First-principles data

## glassy GeS₂, reaction S-S + HBr → S-Br + H-S of one molecule with one S-S bond, lowest value found among bonds of this type
r2SCAN on r2SCAN+rVV10 geometries results
remark: barely checked against measurements; a learned potential made the glass; probably about 0.2 eV too low, to judge by coupled cluster on molecules
transition-state energy relative to the gas-phase molecule and pristine glass: 0.90 eV

## rutile tin dioxide [P4₂/mnm, no. 136], (Ga_Sn + Ta_Sn) complex, charge +1, spin 1/2, about Cs symmetry, nucleus: Sn with 6 O at 2.05 to 2.09 Å, 4.73 Å from the atom with the most spin, mean of 2 alike
PBEsol on HSE06 geometries results
integrated spin magnetization in the atom's Voronoi volume: -0.001 electrons